Crystal	Space group	Theory	Remark	Result
CaSnTi₂O₆	P4mm	PBEsol	-	lowest optical phonon at the zone centre (negative if imaginary) -45.47 cm⁻¹; mean electronic relative permittivity 6.042; long-wavelength refractive index (mean over directions) 2.458; birefringence (extraordinary less ordinary index) -0.192
Mn₂Fe₅Zn	I4/mmm	r2SCAN	doubtful: it relaxed to a cell whose proportions differ from the given one's by over 8%	lowest optical phonon at the zone centre (negative if imaginary) 162.6 cm⁻¹
Ca₂ZnS₃	P3̄m1	r2SCAN	-	lowest optical phonon at the zone centre (negative if imaginary) 43.88 cm⁻¹
Mg4ZnS5	R3m	PET-OMAD-S (machine-learned potential)	-	lowest optical phonon at the zone centre (negative if imaginary) 42.56 cm⁻¹
MnMoS₄Cl	P4/nmm	rVV10	-	lowest optical phonon at the zone centre (negative if imaginary) -79.12 cm⁻¹
LuBiO₄	P2₁/c	r2SCAN+D3(BJ)	-	lowest optical phonon at the zone centre (negative if imaginary) 54.25 cm⁻¹
KHBr2	I4/mcm	BEEF-vdW	-	lowest optical phonon at the zone centre (negative if imaginary) 39.60 cm⁻¹
ScTiCu	Cmmm	PET-OMat-S (machine-learned potential)	-	lowest optical phonon at the zone centre (negative if imaginary) 77.05 cm⁻¹